Calculated properties

formula, symmetry, method, shear modulus [GPa], E [GPa], Poisson's ratio ν, crystallographic density D_x [g cm⁻³], bulk modulus of elasticity [GPa], universal anisotropy
Mg3AuAl3Ge2, "P-62m, no. 189", r2SCAN meta-GGA, 47.4, 120, 0.26, 5.11, 83.2, 0.25
NbV2Ru3, "P4/mmm, no. 123", r2SCAN meta-GGA, 96.7, 257, 0.33, 9.69, 252, 0.15
PtHg4, "Im-3m, no. 229", r2SCAN meta-GGA, 35.3, 91.8, 0.30, 13.4, 76.4, 1.2
SrCaZn2F8, "I-4, no. 82", r2SCAN meta-GGA, 20.3, 55.8, 0.37, 4.21, 71.6, 2.3